Simulation summary

Crystal & Space group & Functional & Result \\
\hline
LaWN3 & P4mm & DFT-r2SCAN & DOS at E_F with SOC 0.06 per eV per atom; cohesive energy including spin-orbit coupling 6.35 eV per atom \\
BaAlGe & P-6m2 & DFT-r2SCAN & ⟨q_Bader⟩(Ba) 1.16 e; ⟨q_Bader⟩(Al) 1.02 e; ⟨q_Bader⟩(Ge) -2.19 e \\
trigonal BaZr(AsO4)2 & P-3 & DFT-r2SCAN & mean Ba Bader volume 25.2 Å3; mean Zr Bader volume 10.0 Å3; mean As Bader volume 7.8 Å3; mean O Bader volume 17.0 Å3 \\
monoclinic Y3Au7Ge4 & C2/m & DFT-r2SCAN & color coordinate L* 80; CIE a* -1; CIELAB b* 4; C* 4 \\
monoclinic C6H4N4O3Zn & P2_1/c & r2SCAN+rVV10 shifted to the HSE06 gap & principal refractive index at 589 nm (31° from a) 1.68; n_b(589 nm) 1.86; refractive index at 40° from [001] at a wavelength of 589 nm 2.14 \\
orthorhombic Y6Mg5Au & Cmmm & DFT-r2SCAN & ε′(633 nm) -3.8; imaginary part of the dielectric function at 633 nm 18 \\
orthorhombic HfZr2N3 & Immm & DFT-r2SCAN & ⟨q_Bader⟩(Hf) 2.12 e; ⟨q_Bader⟩(Zr) 1.93 e; ⟨q_Bader⟩(N) -1.99 e \\
monoclinic BaBi2Sb & C2/m & r2SCAN+rVV10 & E_f -0.57 eV per atom \\
orthorhombic Mg2OSe & Pmmn & GW (G₀W₀@r2SCAN) & calculated energy gap 4.52 eV \\
hexagonal Ba3YB9O18 & P6_3/m & r2SCAN shifted to the HSE06 gap & ordinary index n_o at 589 nm (E ⊥ c) 1.71; refractive index n in the crystallographic c direction at λ = 589 nm 1.62 \\
monoclinic SrLa2PtO6 & P2_1/c & DFT-r2SCAN & E_f -2.68 eV per atom \\
cubic Sc2IrAg & Fm-3m & DFT-r2SCAN & bulk modulus 132 GPa \\
monoclinic C6H6Au2N4Sn & C2/c & DFT-HSE06 & calculated energy gap 2.78 eV \\
ZrTaMnRu & P4mm & DFT-r2SCAN & unscreened intraband plasma energy 3.83 eV; unscreened plasma energy (minimum over polarisation directions) 3.46 eV; lowest bulk plasmon energy 13.27 eV; solar energy absorption of an opaque layer 45 %; luminous transmittance T_lum for a 10 nm thin film 14 %; spectral width of the hyperbolic regime 0.00 eV \\
rhombohedral Ti(SeO3)2 & R3 & r2SCAN+rVV10 shifted to the HSE06 gap & ordinary index n_o at 589 nm (E ⊥ c) 2.17; refractive index n in the crystallographic c direction at λ = 589 nm 1.96 \\
orthorhombic BaHf4N6 & Cmcm & r2SCAN + spin-orbit coupling & bandgap (r2SCAN, SOC included) 0.74 eV \\